Simulation summary

SiO2/4H-SiC(1-100), O vacancy (charge 0; 0.3 Å into the amorphous SiO2 from the interface; nearest its centre are Si at 1.4 Å, Si at 1.5 Å and O at 2.5 Å) in a stack
functional: PBEsol on HSE06 geometries
remark: atoms' shifts narrowly missed their lab check; one small model of the interface
defect-induced ΔE_B(Si 2p) (initial state, one atom 3.4 Å from the defect center, lower of 2 distinct values there): -0.08 eV
defect-induced chemical shift of the silicon 2p binding energy (initial state, one atom, higher-valued of 2 environments at 3.4 Å from the defect centre): 0.05 eV
defect-induced O 1s BE shift in the initial-state approximation (one atom, 3.4 Å from the defect center): 0.04 eV
defect-induced Si 2p BE shift in the initial-state approximation (one atom, 3.5 Å from the defect center): 0.02 eV
defect-induced Si 2p BE shift in the initial-state approximation (one atom, 3.6 Å from the defect center): -0.05 eV

Al2O3/Si(001) stack, interstitial H (charge -1; 7.4 Å into the Si from the interface; nearest its centre are H at 0.0 Å, Si at 1.7 Å and Si at 2.5 Å) in a stack
functional: PBEsol on HSE06 geometries
remark: atoms' shifts narrowly missed their lab check; one small model of the interface
defect-induced Si 2p BE shift in the initial-state approximation (one atom, 4.2 Å from the defect center): -0.52 eV
change in Si 2p binding energy on introducing the defect (initial-state model, 5-atom average at 4.4 Å from the defect centre): -0.27 eV

Si4O5N2/Si(001) stack, O vacancy (charge +1; spin moment 1 μB; 4.7 Å into the amorphous Si4O5N2 from the interface; nearest its centre are H at 0.8 Å, Si at 1.9 Å and N at 2.5 Å) in a stack
functional: PBEsol on HSE06 geometries
remark: atoms' shifts narrowly missed their lab check; one small model of the interface; atoms move off their sites; a bond of the stack has broken
defect-induced chemical shift of the silicon 2p binding energy (initial state, one atom, higher-valued of 2 environments at 3.7 Å from the defect centre): 0.58 eV
defect-induced ΔE_B(Si 2p) (initial state, one atom 3.8 Å from the defect center, lower of 2 distinct values there): 0.45 eV
defect-induced chemical shift of the silicon 2p binding energy (initial state, one atom, higher-valued of 2 environments at 3.8 Å from the defect centre): 0.70 eV
defect-induced N 1s BE shift in the initial-state approximation (one atom, 3.9 Å from the defect center): 0.47 eV